First-principles data

[DFT (r2SCAN)] HfMnFe4 [F-43m]: reflectivity for light of wavelength 450 nm = 53 %, reflectivity for light of wavelength 550 nm = 59 %, reflectivity for light of wavelength 633 nm = 61 %, reflectivity for light of wavelength 650 nm = 61 %
[DFT (r2SCAN)] orthorhombic terbium nickel boride (Tb2Ni3B6) [Cmmm, no. 65]: compression modulus = 197 GPa
[DFT (r2SCAN)] monoclinic NiPt8Cu2 intermetallic [C2/m, no. 12]: N(E_F) with SOC = 0.96 per eV per atom, E_coh with spin-orbit coupling = 4.96 eV atom⁻¹
[hybrid DFT (HSE06)] MnF2 [Fm-3m]: theoretical bandgap energy = 5.30 eV [lab value: MnF2 (rutile, P42/mnm): band gap 9.0 eV]